Computed values

PET-MAD-S 1.6 (machine-learned potential) gives Na2WS4 [Fd-3m, no. 227] a compression modulus of 30 GPa.